{"compound": "gas-phase ligand-exchange reaction RhCl3 + AlH(CH3)2 → RhHCl2 + Al(CH3)2Cl", "method": "ωB97M-V//ωB97X-D3(BJ)", "remark": "not checked against measurements; a ground state's spin is unsure", "298 K reaction enthalpy [kJ/mol]": -195.6, "Gibbs free energy of reaction at 100 °C and 1 bar [kJ/mol]": -201.9, "Gibbs free energy of reaction at 200 °C and 1 bar [kJ/mol]": -203.6, "Gibbs free energy of reaction at 300 °C and 1 bar [kJ/mol]": -205.4, "Gibbs free energy of reaction at 400 °C and 1 bar [kJ/mol]": -207.2}
{"compound": "gas-phase reaction AsF3 + NH3 → AsF2(NH2) + HF", "method": "CCSD(T)//PBE0-D3(BJ)", "remark": "not checked against measurements", "ΔH_298K for the reaction [kJ/mol]": 37.7}
{"compound": "gas-phase reaction HCOOH → CO2 + H2", "method": "rev-vdW-DF2//PBE0-D3(BJ)", "remark": "not checked against measurements", "ΔH_298K of reaction [kJ/mol]": -23.3}
{"compound": "gas-phase reaction WOF → WO + F", "method": "ωB97M(2)//PBE0-D3(BJ)", "remark": "spin-orbit coupling is treated only roughly; a ground state's spin is unsure", "ΔH_298K of reaction [kJ/mol]": 566.6}
{"compound": "gas-phase reaction MeCpH → cyclo[C(CH2)CHCHCHCH] + H2", "system": "MeCpH: 1-methylcyclopentadiene", "method": "RPBE//PBE0-D3(BJ)", "remark": "not checked against measurements", "ΔH_298K of reaction [kJ/mol]": 100.4}
{"compound": "bimolecular oxidative-addition reaction between RhCl3(g) and HI(g) producing RhHCl3I(g)", "method": "PBE0-D3(BJ)//ωB97X-D3(BJ)", "remark": "the same calculation in ωB97M-V missed its lab check on transition metals' reaction enthalpies; a ground state's spin is unsure; a species has a lower, rearranged form", "298 K reaction enthalpy [kJ/mol]": -44.5}
{"compound": "gas-phase reaction AlH(CH3)Cl → AlHCl + CH3", "method": "ωB97M-V//PBE0-D3(BJ) in PySCF", "remark": "not checked against measurements", "ΔH_298K of reaction [kJ/mol]": 355.5}
{"compound": "gas-phase reaction MoO2Br2 + HI → MoO2BrI + HBr", "method": "ωB97M-V//ωB97X-D3(BJ)", "remark": "this method missed its lab check on transition metals' reaction enthalpies", "298 K reaction enthalpy [kJ/mol]": 5.8, "Gibbs free energy of reaction at 100 °C and 1 bar [kJ/mol]": 3.9, "Gibbs free energy of reaction at 200 °C and 1 bar [kJ/mol]": 3.5, "Gibbs free energy of reaction at 300 °C and 1 bar [kJ/mol]": 3.1, "Gibbs free energy of reaction at 400 °C and 1 bar [kJ/mol]": 2.6}
{"compound": "gas-phase reaction SiMe3(nPr) → SiHMe3 + propene", "method": "r²SCAN-D4//PBE0-D3(BJ)", "remark": "not checked against measurements", "ΔH_298K for the reaction [kJ/mol]": 119.2}
{"compound": "the gas-phase reaction Ru(C2H5)Cp(CO)2 + Si(OH)(NH2)3 → Ru(OSi(NH2)3)(C2H5)(CO)2 + CpH", "system": "second reactant: a molecular model of a silanol on nitride; surface modeled: silicon nitride", "method": "PW6B95-D3(BJ)//ωB97X-D3(BJ)", "remark": "not checked against measurements; the new group bends back onto the metal, which a surface may not allow", "298 K reaction enthalpy [kJ/mol]": 95.0}
{"compound": "gas-phase reaction AlH(CH3)2 → Al(CH2)(CH3) + H2", "method": "ωB97M-V//PBE0-D3(BJ)", "remark": "not checked against measurements", "ΔH_298K of reaction [kJ/mol]": 274.6}
{"compound": "gas-phase ligand-exchange reaction SiHCl3 + SiH2I2 → SiCl3I + SiH3I", "method": "CCSD(T)//ωB97X-D3(BJ)", "remark": "not checked against measurements", "298 K reaction enthalpy [kJ/mol]": 9.5}
{"compound": "gas-phase reaction Al(CH3)3 + Si(NH2)(OSiH3)3 → Al(NHSi(OSiH3)3)(CH3)2 + CH4", "system": "second reactant: a molecular model of an amino group on oxide; surface modeled: silicon oxynitride", "method": "ωB97M-V//ωB97X-D3(BJ)", "remark": "not checked against measurements; the new group bends back onto the metal, which a surface may not allow", "298 K reaction enthalpy [kJ/mol]": -119.7, "Gibbs free energy of reaction at 100 °C and 1 bar [kJ/mol]": -92.8, "Gibbs free energy of reaction at 200 °C and 1 bar [kJ/mol]": -86.0, "Gibbs free energy of reaction at 300 °C and 1 bar [kJ/mol]": -79.1, "Gibbs free energy of reaction at 400 °C and 1 bar [kJ/mol]": -72.2}
{"compound": "gas-phase ligand-exchange reaction CuCl + Zn(C2H5)2 → Cu(C2H5) + Zn(C2H5)Cl", "method": "CCSD(T)//ωB97X-D3(BJ)", "remark": "not checked against measurements", "298 K reaction enthalpy [kJ/mol]": -20.3}
{"compound": "gas-phase reaction Al(EtCp)Cl2 → Al(cyclo[C(CH2)CHCHCHCH])Cl2 + CH3", "method": "rev-vdW-DF2//PBE0-D3(BJ)", "remark": "not checked against measurements", "ΔH_298K of reaction [kJ/mol]": 308.1}
{"compound": "gas-phase reaction Si(nPr)(OMe)3 → SiH(nPr)(OMe)2 + HCHO", "method": "PBE0-D3(BJ)", "remark": "not checked against measurements", "ΔH_298K for the reaction [kJ/mol]": 210.1, "entropy change of the reaction at 298 K and 1 bar [J/(mol K)]": 158}
{"compound": "gas-phase reaction AlH2(CH3) → AlH(CH3) + H", "method": "PBE0-D3(BJ)", "remark": "not checked against measurements", "ΔH_298K of reaction [kJ/mol]": 334.2, "ΔrS(298 K, 1 bar) [J/(mol K)]": 110}
{"compound": "gas-phase reaction GeMe3(NiPr2) → GeMe3(NHiPr) + propene", "method": "ωB97M-V//PBE0-D3(BJ)", "remark": "not checked against measurements", "ΔH_298K for the reaction [kJ/mol]": 59.2, "Gibbs free energy of reaction at 298 K and 1 bar [kJ/mol]": 0.0, "Gibbs free energy of reaction at 500 K and 1 bar [kJ/mol]": -41, "Gibbs free energy of reaction at 700 K and 1 bar [kJ/mol]": -80}
{"compound": "gas-phase reaction Al(CH3CH(CH3)O)(CH3)2 + Si(OH)(OSiH3)3 → Al(OSi(OSiH3)3)(CH3)2 + CH3CH(CH3)OH", "system": "second reactant: a molecular model of a lone silanol; surface modeled: silica", "method": "ωB97M-V//ωB97X-D3(BJ)", "remark": "not checked against measurements; the pair has a much lower bound form, so the molecule may stay on the site instead; the new group bends back onto the metal, which a surface may not allow", "298 K reaction enthalpy [kJ/mol]": -33.2, "Gibbs free energy of reaction at 100 °C and 1 bar [kJ/mol]": -16.5, "Gibbs free energy of reaction at 200 °C and 1 bar [kJ/mol]": -13.3, "Gibbs free energy of reaction at 300 °C and 1 bar [kJ/mol]": -10.3, "Gibbs free energy of reaction at 400 °C and 1 bar [kJ/mol]": -7.5}
{"compound": "gas-phase reaction Al(EtCp)I2 → Al(cyclo[C(CH2)CHCHCHCH])I2 + CH3", "method": "PBE0-D3(BJ)", "remark": "not checked against measurements", "ΔH_298K of reaction [kJ/mol]": 323.9, "ΔrS(298 K, 1 bar) [J/(mol K)]": 169}
{"compound": "the gas-phase reaction Ru(iPr-amd)3 + H2O → Ru(OH)(iPr-amd)2 + HiPr-amd", "system": "iPr-amd: N,N'-diisopropylacetamidinato", "method": "PBE0-D3(BJ)", "remark": "not checked against measurements", "ΔH_298K for the reaction [kJ/mol]": 93.0, "entropy change of the reaction at 298 K and 1 bar [J/(mol K)]": 96}
{"compound": "gas-phase ligand-exchange reaction ZrCl4 + AlH(CH3)2 → ZrHCl3 + Al(CH3)2Cl", "method": "CCSD(T)//ωB97X-D3(BJ)", "remark": "not checked against measurements", "298 K reaction enthalpy [kJ/mol]": 28.9}
{"compound": "the gas-phase reaction CH3C(CH2)OH → CH2C(CH2)OH + H", "method": "ωB97M-V//PBE0-D3(BJ)", "remark": "not checked against measurements", "ΔH_298K of reaction [kJ/mol]": 377.6}
{"compound": "gas-phase reaction SiCl3N(C(CH3)(NCH(CH3)2))(CH(CH3)2) → SiCl3NHCH(CH3)2 + CH3CH(CH3)NCCH2", "method": "PBE0-D3(BJ)", "remark": "not checked against measurements", "ΔH_298K of reaction [kJ/mol]": 151.9, "ΔrS(298 K, 1 bar) [J/(mol K)]": 216}
{"compound": "gas-phase abstraction reaction of H atoms with VOCl3 to give VOCl2 and HCl", "method": "PW6B95-D3(BJ)//ωB97X-D3(BJ)", "remark": "the same calculation in ωB97M-V missed its lab check on transition metals' reaction enthalpies", "298 K reaction enthalpy [kJ/mol]": -125.6}
{"compound": "gas-phase reaction Al(CH3CH(CH3)O)(CH3)2 + SiH(OSiH3)3 → AlH(CH3CH(CH3)O)(CH3) + Si(CH3)(OSiH3)3", "system": "second reactant: a molecular model of a hydride; surface modeled: silica", "method": "ωB97M-V//ωB97X-D3(BJ)", "remark": "not checked against measurements", "298 K reaction enthalpy [kJ/mol]": -14.7, "Gibbs free energy of reaction at 100 °C and 1 bar [kJ/mol]": -7.2, "Gibbs free energy of reaction at 200 °C and 1 bar [kJ/mol]": -5.8, "Gibbs free energy of reaction at 300 °C and 1 bar [kJ/mol]": -4.5, "Gibbs free energy of reaction at 400 °C and 1 bar [kJ/mol]": -3.2}
{"compound": "the gas-phase addition VOCl3 + BH3 → VH(BH2O)Cl3", "method": "PBE0-D3(BJ)//ωB97X-D3(BJ)", "remark": "not checked against measurements", "298 K reaction enthalpy [kJ/mol]": -35.3}
{"compound": "gas-phase reaction MoO2(acac)2 → MoO2(acac) + acac", "system": "acac: acetylacetonate", "method": "optB88-vdW//PBE0-D3(BJ)", "remark": "not checked against measurements", "ΔH_298K of reaction [kJ/mol]": 331.1}
{"compound": "gas-phase reaction SiH2(CH3)2 → SiHCH3 + CH4", "method": "rev-vdW-DF2//PBE0-D3(BJ)", "remark": "not checked against measurements", "ΔH_298K of reaction [kJ/mol]": 213.7}
{"compound": "gas-phase reaction CFCOH → CHF + CO", "method": "r²SCAN-D4//PBE0-D3(BJ)", "remark": "not checked against measurements", "ΔH_298K of reaction [kJ/mol]": 70.8}
{"compound": "gas-phase reaction Hf(MeCp)2(CH3)2 + SiH3NHSiH3 → Hf(N(SiH3)2)(MeCp)2(CH3) + CH4", "system": "second reactant: a molecular model of an imide bridge; surface modeled: silicon nitride", "method": "PW6B95-D3(BJ)//ωB97X-D3(BJ)", "remark": "not checked against measurements", "298 K reaction enthalpy [kJ/mol]": -142.7}
{"compound": "gas-phase reaction SiCl(CH3)3 + Si(OH)(OSiH3)3 → Si(OH)(CH3)3 + SiCl(OSiH3)3", "system": "second reactant: a molecular model of a lone silanol; surface modeled: silica", "method": "PBE0-D3(BJ)//ωB97X-D3(BJ)", "remark": "not checked against measurements", "298 K reaction enthalpy [kJ/mol]": 24.0}